formula	system	theory	remark	formation energy in charge state 0 [eV]
N on O's site in amorphous In-Zn oxide (In:Zn = 1:2)	at an O site originally bonded to Zn at 1.88 Å, Zn at 1.92 Å, Zn at 1.94 Å, Zn at 2.12 Å, Fermi level at the conduction band minimum, against ½N2 and ½O2	HSE06	a learned potential made the glass; not checked against measurements, and a related check on crystals missed; a single hole may be bound too weakly; one site in one model	4.63